DFT results

At the PBEsol level, Ni3Au [Imm2] shows a near-Fermi-level density of states (DOS, window half-width ≈ 0.2 eV) of 1.646 states/eV per atom, a ⟨v_F⟩ of 1.794 10⁵ m/s, a spin polarization ratio near the Fermi energy of -75.75 % and a largest local magnetic moment (spin contribution) of 0.559 μB. At the PBE level, BaO6PbRu2 [I-42m, No. 121] shows a net magnetization of 0.4 μ_B/atom.